{"formula": "InGaSb₂ (100)", "sg": "Pmn2₁", "case": "t_film = 8.9 Å", "xc": "r2SCAN meta-GGA", "mean distance to the nearest neighbour [Å]": 2.693, "distance between the film's outermost nuclei [Å]": 7.495, "shortest distance between two atoms [Å]": 2.634}
{"formula": "Au₂CdHfSn₂ (11-20)", "sg": "R3m", "case": "t_film = 4.6 Å", "xc": "revPBE", "remark": "doubtful", "density of states within about 0.2 eV of the Fermi level [states/eV per atom]": 0.367}